Calculated properties

formula  method  singlet-triplet energy gap ΔEST of the attacker [kJ/mol]
the insertion of CHCl into H3Si-SiH3  MP2 (Psi4)  12.06
insertion BCl + H3C–SiH3 → H3C–BCl–SiH3  CCSD(T) (Psi4, basis: def2-TZVPD)  241.91
insertion GeClBr + H3C–SiH3 → H3C–GeClBr–SiH3  ωB97M-V (PySCF)  260.63
insertion SiHF + H3C–SiH3 → H3C–SiHF–SiH3  MP2 (PySCF, basis: jun-cc-pV(Q+d)Z)  149.25
insertion SiFCl + H3Si–GeH3 → H3Si–SiFCl–GeH3  ωB97M-V (Psi4, def2-TZVPD, basis: jun-cc-pV(T+d)Z)  288.73
insertion GaF + H3Si–SiH3 → H3Si–GaF–SiH3  MP2 (PySCF)  391.60